Simulation summary

Q: What does r²SCAN-D4/SMD//B3LYP-D4 give for bond-breaking attack by aqueous F⁻, with NH4⁺ present, on the Si–O bond of the low-k SiOCH model cluster Si(OSiH3)2(CH3)–OSiH3 (associative mechanism, 3 additional explicit waters, preformed etchant complex at 1 mol/L) (remark: this method missed its lab check; the change with temperature is unreliable)?
A: The log10(k_Eyring/s⁻¹) per bond at 80 °C with 1 mol/L pre-associated etchant is 0.4.

Task: estimate the PBE0-D3(BJ)/SMD//B3LYP-D4 result for neutral Si–O bond hydrolysis in Si(OSiH3)3–OH (SiO2 cluster model) in water (associative mechanism, in pure water, 3 extra water molecules treated explicitly) (remark: this method missed its lab check; the change with temperature is unreliable).
Answer: log10 of the reaction rate per bond in 1/s from the Eyring equation for pure water at 80 °C -0.1 and log10 of the reaction rate per bond in 1/s from the Eyring equation for pure water at 160 °C 0.5

Q: What does ωB97M-V/C-PCM//B3LYP-D4 give for the aqueous reaction in which HF breaks the Ge-Ge bond of the Ge model cluster GeH2(GeH3)-GeH3 (direct reaction in 1 M etchant without forming an adduct, 3 extra explicit solvent waters) (remark: this method missed its lab check; the change with temperature is unreliable; ωB97M-V's barriers for Ge and SiGe are far above those from measured etch rates)?
A: The log10(k_Eyring/s⁻¹) per bond at 80 °C with 1 mol/L etchant is -14.0.

Q: What does ωB97M-V/C-PCM//B3LYP-D4 give for the cleavage of the Ge–Ge bond in the Ge cluster model GeH2(OH)-GeH3 by aqueous HF2⁻ (direct reaction in 1 M etchant without forming an adduct, 3 extra explicit solvent waters) (remark: this method missed its lab check; the change with temperature is unreliable; the vibrations don't confirm a saddle; ωB97M-V's barriers for Ge and SiGe are far above those from measured etch rates)?
A: The log10(k_Eyring/s⁻¹) per bond at 80 °C with 1 mol/L etchant is -6.9.

Task: estimate the PBE0-D3(BJ)/SMD//B3LYP-D4 result for the cleavage of the Ge–Si bond by aqueous F⁻ in the Ge(SiH3)2(OH)-SiH3 cluster model of SiGe (explicit solvation by 3 further H2O, 1 mol dm⁻³ etchant, by an associative mechanism) (remark: this method missed its lab check; the change with temperature is unreliable; ωB97M-V's barriers for Ge and SiGe are far above those from measured etch rates).
Answer: log10(k_Eyring/s⁻¹) per bond at 80 °C with 1 mol/L etchant -10.2

Task: estimate the DLPNO-CCSD(T)/CBS//B3LYP-D4 plus ωB97M-V/SMD solvation result for the H3PO4-induced splitting of the Si–N bond in a water-solvated silicon nitride cluster (Si(OH)3-NH2) (explicit solvation by 3 further H2O, 1 mol dm⁻³ etchant, by an associative mechanism) (remark: this method missed its lab check; the change with temperature is unreliable; ωB97M-V's Si-N barriers are far below those from measured etch rates).
Answer: log10(k_Eyring/s⁻¹) per bond at 80 °C with 1 mol/L etchant 8.6 and log10(k_Eyring/s⁻¹) per bond at 160 °C with 1 mol/L etchant 8.4

Q: What does PBE0-D3(BJ)/SMD//B3LYP-D4 give for the aqueous oxidation of the Si-Si bond of Si(SiH3)(PH2)(OH)-SiH3 (a cluster model of silicon with phosphorus) by H2O2 (3 further explicit waters, etchant at 1 mol/L, multistep oxidation) (remark: this method missed its lab check; the change with temperature is unreliable)?
A: The log10(k_Eyring/s⁻¹) per bond at 80 °C with 1 mol/L etchant is -5.0.

Q: What does PBE0-D3(BJ)/SMD//B3LYP-D4 give for the HF-aided breaking of the Si-Br bond of SiH3-Br by H2O under aqueous conditions (explicit solvation by 3 further H2O, 1 mol dm⁻³ etchant, by an associative mechanism) (remark: this method missed its lab check; the change with temperature is unreliable; rough, as its top isn't a saddle)?
A: The log10(k_Eyring/s⁻¹) per bond at 80 °C with 1 mol/L etchant is 7.3.

Q: What does PBE0-D3(BJ)/SMD//B3LYP-D4 give for the aqueous cleavage of the Ge-S bond of Ge(OH)3-SGeH3 (a cluster model of sulfur-passivated germanium) by HCl (associative mechanism, 3 additional explicit waters, preformed etchant complex at 1 mol/L) (remark: this method missed its lab check; the change with temperature is unreliable)?
A: The log10(k_Eyring/s⁻¹) per bond at 80 °C with 1 mol/L pre-associated etchant is 0.7.

Q: What does LC-ωPBE-D3(BJ)/SMD//B3LYP-D4 give for the H3O⁺-promoted hydrolysis of the Si–N bond of the Si3N4 model cluster Si(OH)3-NHSiF3 in water (explicit solvation by 3 further H2O, 1 mol dm⁻³ etchant, by an associative mechanism) (remark: this method missed its lab check; the change with temperature is unreliable; probably too high, as the hydronium must stay beside the bond; ωB97M-V's Si-N barriers are far below those from measured etch rates)?
A: The log10(k_Eyring/s⁻¹) per bond at 80 °C with 1 mol/L etchant is -1.5 and the log10(k_Eyring/s⁻¹) per bond at 160 °C with 1 mol/L etchant is -0.6.

Q: What does LC-ωPBE-D3(BJ)/SMD//B3LYP-D4 give for the aqueous-phase attack of the OH⁻ ion that cleaves the Si–N bond of Si(NH2)(OH)2-NH2 (a cluster representing silicon nitride) (explicit solvation by 3 further H2O, 1 mol dm⁻³ etchant, by an associative mechanism) (remark: this method missed its lab check; the change with temperature is unreliable; ωB97M-V's Si-N barriers are far below those from measured etch rates)?
A: The log10(k_Eyring/s⁻¹) per bond at 80 °C with 1 mol/L etchant is 3.3.

Task: estimate the PBE0-D3(BJ)/SMD//B3LYP-D4 result for the wet chemical oxidation of the In-As bond in InAs (cluster model In(OH)2(H2O)-AsH2) by aqueous Cl2 (microsolvated by 3 additional H2O, c(etchant) = 1 mol/L, oxidation in multiple steps) (remark: this method missed its lab check; the change with temperature is unreliable; the metal has fewer neighbors than in many solids, so may react far more easily than its film; the metal may hold too few waters; ωB97M-V's barriers on metals are below measured ones).
Answer: log10(k_Eyring/s⁻¹) per bond at 80 °C with 1 mol/L etchant 9.5